Computed values

We ran DFT (PBEsol) on W_Ta in trigonal Ti3TaIn2C2 (P3m1, No. 156) (1 in every 4 substituted) and found that its near-Fermi-level density of states (DOS, window half-width ≈ 0.4 eV) is 0.356 states/eV per atom.
We ran optB88-vdW on orthorhombic LuHf2In5 (Cmmm, No. 65) and found that its near-Fermi-level density of states (DOS, window half-width ≈ 0.4 eV) is 0.615 states/eV per atom.
When tetragonal MgLa2Ni4Ge3 (P-4m2, No. 115) is calculated with HISS, the near-Fermi-level density of states (DOS, window half-width ≈ 0.4 eV) is 0.452 states/eV per atom.
When Cd substituting for Cu in Mg3Y3PdCuGa (P-6) (25% Cd) is calculated with r²SCAN-L, the near-Fermi-level density of states (DOS, window half-width ≈ 0.4 eV) is 0.696 states/eV per atom.
When trigonal VPt3S8 (P-3m1, No. 164) is calculated with DFT (r2SCAN), the near-Fermi-level density of states (DOS, window half-width ≈ 0.4 eV) is 0.260 states/eV per atom, the spin polarization around the Fermi energy is 69.16 % and the maximum local spin moment is 1.371 μ_B.
We ran r²SCAN+SOC on Al_Pt in A15 V3Pt (25% Al substitution) and found that its near-Fermi-level density of states (DOS, window half-width ≈ 0.4 eV) is 0.992 states/eV per atom.
When neutral Mo_Sn (site 1 of 2) in orthorhombic NbMoSn2S8 (Pmm2, No. 25) (24-atom simulation cell) is calculated with LAK, the near-Fermi-level density of states (DOS, window half-width ≈ 0.4 eV) is 0.373 states/eV per atom.
We ran DFT (LDA) on Pd_Mo in A15 Mo3Pt (4.17% Pd substitution) (remark: doubtful) and found that its near-Fermi-level density of states (DOS, window half-width ≈ 0.4 eV) is 0.952 states/eV per atom.
We ran HSE03 on a neutral La-on-Au antisite in CaLaAuCu (F-43m) (32-atom cell) and found that its near-Fermi-level density of states (DOS, window half-width ≈ 0.4 eV) is 0.649 states/eV per atom.
We ran DFT (PBEsol) on neutral Vac_Hf (11-fold site) in trigonal Hf6NiSe2 (P31m, No. 157) (27-atom simulation cell) and found that its near-Fermi-level density of states (DOS, window half-width ≈ 0.4 eV) is 0.672 states/eV per atom.
When neutral In_W in orthorhombic WInO4 (Cmmm, No. 65) (24-atom simulation cell) is calculated with DFT (r2SCAN) (remark: doubtful: the average over energy may be far from the value at the Fermi level itself, and can even change the other way), the near-Fermi-level density of states (DOS, window half-width ≈ 0.4 eV) is 0.164 states/eV per atom.
When hexagonal Zr6TeSe5 (P-62m, No. 189) is calculated with DFT (PBEsol), the near-Fermi-level density of states (DOS, window half-width ≈ 0.4 eV) is 0.387 states/eV per atom, the shear modulus (VRH average) is 75.90 GPa, the Hill-averaged Young's modulus is 189.3 GPa, the largest normal-mode wavenumber at the simulation cell's Brillouin-zone center is 237.3 cm-1, the formation energy referenced to the P63/mmc phases of ZrTe and ZrSe is 22.98 meV per atom and the isotropic Poisson ratio (VRH) is 0.247.
We ran DFT (LDA) on hexagonal Sc3Ni2In4 (P-6, No. 174) and found that its near-Fermi-level density of states (DOS, window half-width ≈ 0.4 eV) is 0.459 states/eV per atom.
When neutral Vac_Rh in rhombohedral Ti4Rh3 (R-3, No. 148) (28-atom simulation cell) is calculated with hybrid DFT (HSE06), the near-Fermi-level density of states (DOS, window half-width ≈ 0.4 eV) is 0.636 states/eV per atom.
We ran MS1 on a neutral Pd-on-Pt antisite in Pt2Pd7 (P-62m) (27-atom cell) and found that its near-Fermi-level density of states (DOS, window half-width ≈ 0.4 eV) is 1.637 states/eV per atom.
When YbAu2 (I4/mmm) is calculated with DFT (PBEsol), the near-Fermi-level density of states (DOS, window half-width ≈ 0.4 eV) is 5.326 states/eV per atom.